{"formula": "Ag5BiY6", "sg": "Immm", "xc": "DFT (r2SCAN)", "maximum ρλ over the transport axes [×10⁻¹⁶ Ω m²]": 25.8}